formula & case & method & remark & result \\
\hline
a-In–Ga–Zn–O with cation ratio In:Ga:Zn = 1:4:1 & O atom (neighbours Ga at 1.81 Å (which has 4 O), Ga at 1.89 Å (6 O), Zn at 2.05 Å (5 O)), defect-free quenched configuration #8, spectral broadening 1 eV, measured ZnO peak used as the energy calibration standard & r2SCAN with half a core hole & such values missed their lab check; a learned potential made the glass & onset energy of the oxygen K-edge NEXAFS spectrum at the 0.25 Mb level 532.59 eV; center of gravity of the O K-edge absorption from 528 to 548 eV 539.39 eV; O K-edge XAS peak position (1st of 3 peaks) 534.9 eV; energy of the 2nd of 3 peaks in the O K-edge XANES 540.8 eV; O K-edge absorption peak energy (3rd of 3 peaks) 543.5 eV \\
a-GaZnO (Ga:Zn = 1:2) & O atom (neighbours Ga at 1.84 Å (which has 4 O), Ga at 1.92 Å (4 O), Zn at 1.97 Å (4 O), Zn at 2.42 Å (5 O)), defect-free quenched configuration #1, spectral broadening 1 eV, measured ZnO peak used as the energy calibration standard & LAK with a full core hole on r2SCAN geometries & such values missed their lab check; a learned potential made the glass & onset energy of the oxygen K-edge NEXAFS spectrum at the 0.25 Mb level 532.69 eV; center of gravity of the O K-edge absorption from 528 to 548 eV 538.72 eV; O K-edge XAS peak position (1st of 3 peaks) 535.0 eV; energy of the 2nd of 3 peaks in the O K-edge XANES 541.7 eV; O K-edge absorption peak energy (3rd of 3 peaks) 546.8 eV \\
a-InZnO (In:Zn = 2:1) & O atom (of those within 4 Å) whose 1s level changes most at an O vacancy (charge +2) & r2SCAN with a full core hole & such values missed their lab check; a learned potential made the glass; some sites aren't minima in HSE06; some sites include a lasting rearrangement of the glass & O K-edge onset (σ = 0.25 Mb, 1 eV broadening, calibrated to expt. ZnO peak, avg. of 35 sites) 531.26 eV; minimum O K-edge absorption onset over 35 sites (cross-section threshold 0.25 Mb, 1 eV broadening, calibrated to the measured ZnO peak) 530.71 eV; upper end of the range of oxygen K-edge onsets across 35 sites (defined at 0.25 Mb, 1 eV spectral broadening, energy axis calibrated with the measured ZnO peak) 531.94 eV; 1σ dispersion in the onset position of the oxygen K absorption edge over 35 sites 0.27 eV; average O K-edge XAS onset for the 4 atoms with 2 In and 1 Zn nearest neighbors (σ_abs = 0.25 Mb, 1 eV broadening, calibrated against the measured peak of ZnO) 531.16 eV; average O K-edge XAS onset for the 3 atoms with 2 In and 2 Zn nearest neighbors (σ_abs = 0.25 Mb, 1 eV broadening, calibrated against the measured peak of ZnO) 531.32 eV \\
a-InGaO (In:Ga = 3:1) & O atom (neighbours Ga at 1.87 Å (which has 4 O), In at 2.19 Å (6 O), In at 2.33 Å (6 O), In at 2.46 Å (7 O)), defect-free quenched configuration #7, spectral broadening 1 eV, measured ZnO peak used as the energy calibration standard & LAK with a full core hole on r2SCAN geometries & such values missed their lab check; a learned potential made the glass & onset energy of the oxygen K-edge NEXAFS spectrum at the 0.25 Mb level 532.01 eV; center of gravity of the O K-edge absorption from 528 to 548 eV 538.16 eV; O K-edge XAS peak position (1st of 2 peaks) 533.8 eV; energy of the 2nd of 2 peaks in the O K-edge XANES 538.6 eV \\
a-GaZnO (Ga:Zn = 5:1) & O atom (neighbours Ga at 1.87 Å (which has 4 O), Ga at 1.87 Å (4 O), Ga at 1.92 Å (4 O)), defect-free quenched configuration #8, spectral broadening 1 eV, measured ZnO peak used as the energy calibration standard & r2SCAN with half a core hole & such values missed their lab check; a learned potential made the glass & onset energy of the oxygen K-edge NEXAFS spectrum at the 0.25 Mb level 533.78 eV; center of gravity of the O K-edge absorption from 528 to 548 eV 539.05 eV; E_peak of the O K-edge absorption (single peak) 536.5 eV \\
a-InZnO (In:Zn = 1:5) & O atom (neighbours Zn at 2.07 Å (which has 3 O), Zn at 2.11 Å (5 O), Zn at 2.11 Å (4 O), Zn at 2.14 Å (4 O), In at 2.24 Å (6 O); 2.58 Å from the defect) at an O vacancy (charge 0; the missing O was bonded to 4 Zn; nearest metals Zn at 1.7 Å, Zn at 1.7 Å, Zn at 1.8 Å, Zn at 2.4 Å and Zn at 3.2 Å), broadening = 1 eV, energy calibrated to expt. ZnO peak & r2SCAN with a full core hole & such values missed their lab check; a learned potential made the glass & onset energy of the oxygen K-edge NEXAFS spectrum at the 0.25 Mb level 531.94 eV; center of gravity of the O K-edge absorption from 528 to 548 eV 538.23 eV; O K-edge XAS peak position (1st of 2 peaks) 533.9 eV; energy of the 2nd of 2 peaks in the O K-edge XANES 536.9 eV \\
a-InGaO (In:Ga = 1:5) & O atom (neighbours Ga at 1.84 Å (which has 4 O), Ga at 1.90 Å (5 O), In at 2.13 Å (5 O)), defect-free quenched configuration #5, spectral broadening 1 eV, measured ZnO peak used as the energy calibration standard & r2SCAN with half a core hole & such values missed their lab check; a learned potential made the glass & onset energy of the oxygen K-edge NEXAFS spectrum at the 0.25 Mb level 532.70 eV; center of gravity of the O K-edge absorption from 528 to 548 eV 538.78 eV; E_peak of the O K-edge absorption (single peak) 536.4 eV \\
InGaZnO4 quenched into the amorphous state at 3 K ps⁻¹ & O atom (neighbours Ga at 1.82 Å (which has 4 O), Zn at 1.94 Å (4 O), In at 2.07 Å (5 O)), defect-free quenched configuration #6, spectral broadening 1 eV, measured ZnO peak used as the energy calibration standard & LAK with a full core hole on r2SCAN geometries & such values missed their lab check; a learned potential made the glass & onset energy of the oxygen K-edge NEXAFS spectrum at the 0.25 Mb level 532.16 eV; center of gravity of the O K-edge absorption from 528 to 548 eV 538.39 eV; O K-edge XAS peak position (1st of 3 peaks) 534.2 eV; energy of the 2nd of 3 peaks in the O K-edge XANES 539.0 eV; O K-edge absorption peak energy (3rd of 3 peaks) 545.6 eV \\
a-GaZnO (Ga:Zn = 2:1) & O atom (neighbours Ga at 1.90 Å (which has 5 O), Zn at 1.90 Å (4 O), Zn at 1.95 Å (4 O)), defect-free quenched configuration #2, spectral broadening 1 eV, measured ZnO peak used as the energy calibration standard & LAK with a full core hole on r2SCAN geometries & such values missed their lab check; a learned potential made the glass & onset energy of the oxygen K-edge NEXAFS spectrum at the 0.25 Mb level 531.81 eV; center of gravity of the O K-edge absorption from 528 to 548 eV 538.49 eV; O K-edge XAS peak position (1st of 3 peaks) 535.1 eV; energy of the 2nd of 3 peaks in the O K-edge XANES 538.7 eV; O K-edge absorption peak energy (3rd of 3 peaks) 544.8 eV \\
amorphous In-Ga-Zn oxide (In:Ga:Zn = 1:3:6) & O atom (neighbours Ga at 1.80 Å (which has 4 O), Zn at 1.91 Å (4 O), Zn at 1.92 Å (4 O)), defect-free, quenched sample 6, 1 eV broadening, energy scale calibrated to ZnO's measured peak & r2SCAN with half a core hole & such values missed their lab check; a learned potential made the glass & onset energy of the oxygen K-edge NEXAFS spectrum at the 0.25 Mb level 532.36 eV; center of gravity of the O K-edge absorption from 528 to 548 eV 539.06 eV; O K-edge XAS peak position (1st of 4 peaks) 534.7 eV; energy of the 2nd of 4 peaks in the O K-edge XANES 536.7 eV; O K-edge absorption peak energy (3rd of 4 peaks) 539.7 eV; O K-edge XANES peak energy (peak 4 of 4) 547.0 eV \\
amorphous Ga-Zn oxide (Ga:Zn = 1:1) & O atom (neighbours Ga at 1.81 Å (which has 5 O), Ga at 1.84 Å (4 O), Zn at 2.06 Å (4 O)), defect-free, quenched sample 3, 1 eV broadening, energy scale calibrated to ZnO's measured peak & LAK with a full core hole on r2SCAN geometries & such values missed their lab check; a learned potential made the glass & onset energy of the oxygen K-edge NEXAFS spectrum at the 0.25 Mb level 532.40 eV; center of gravity of the O K-edge absorption from 528 to 548 eV 538.78 eV; O K-edge XAS peak position (1st of 3 peaks) 534.7 eV; energy of the 2nd of 3 peaks in the O K-edge XANES 537.7 eV; O K-edge absorption peak energy (3rd of 3 peaks) 546.5 eV \\
a-InGaO (In:Ga = 2:1) & O atom (neighbours In at 2.07 Å (which has 6 O), In at 2.09 Å (6 O), In at 2.13 Å (6 O)), defect-free quenched configuration #7, spectral broadening 1 eV, measured ZnO peak used as the energy calibration standard & LAK with a full core hole on r2SCAN geometries & such values missed their lab check; a learned potential made the glass & onset energy of the oxygen K-edge NEXAFS spectrum at the 0.25 Mb level 531.51 eV; center of gravity of the O K-edge absorption from 528 to 548 eV 538.56 eV; O K-edge XAS peak position (1st of 2 peaks) 533.3 eV; energy of the 2nd of 2 peaks in the O K-edge XANES 545.9 eV \\